{"formula": "H2 on hydroxyl-covered monoclinic HfO2 (-111) with μ1-OH, bridging OH and H2O densities of 2.3, 2.3 and 2.3 nm⁻², respectively", "case": "0.76 intact molecules per nm²", "xc": "RPBE-D3//r2SCAN+rVV10", "remark": "not checked against measurements", "adsorption energy (negative if bound) [eV]": -0.10}